First-principles data

1. Ta2Nb4SbS7 (Pm): DFT-r2SCAN calculated density 6.18 g/cc, cohesive energy 5.69 eV/atom, N(EF) 0.35 per eV per atom
2. CaPt2Al (Cmcm): DFT-r2SCAN calculated density 10.37 g/cc, decomposition energy (negative if stable) 148 meV per atom, cohesive energy 5.24 eV/atom, N(EF) 0.35 per eV per atom
3. RaBa14Bi6In6UO42 (R-3): r2SCANh calculated density 7.62 g/cc, decomposition energy (negative if stable) 29 meV per atom
4. Sr5Sb2As (Pnma, orthorhombic): r2SCAN+rVV10 calculated density 4.53 g/cc, decomposition energy (negative if stable) -24 meV per atom, cohesive energy 3.57 eV/atom
5. Li2CdAs4O12 (R-3, rhombohedral): r2SCAN+rVV10 calculated density 5.32 g/cc, decomposition energy (negative if stable) 2 meV per atom, cohesive energy 4.31 eV/atom
6. Ta2Ag2Al2C (P-3m1, trigonal): DFT-r2SCAN calculated density 9.87 g/cc, cohesive energy 5.55 eV/atom, N(EF) 0.17 per eV per atom
7. YZr4N4 (I4/m, tetragonal): DFT-r2SCAN calculated density 6.71 g/cc, decomposition energy (negative if stable) 37 meV per atom, cohesive energy 6.85 eV/atom, N(EF) 0.33 per eV per atom
8. HfTaSi (Pnma, orthorhombic): DFT-r2SCAN calculated density 12.25 g/cc, decomposition energy (negative if stable) -37 meV per atom, cohesive energy 7.07 eV/atom, N(EF) 0.47 per eV per atom